{"formula": "silicon dioxide (SiO₂)", "sg": "#2", "case": "Bi(Si) center (site 1 of 2), substitution level 1/12", "xc": "DFT (PBE)", "average of the 4 shortest interatomic distances from the doping site [Å]": 2.116, "relative change in mean atomic volume [%]": 6.958}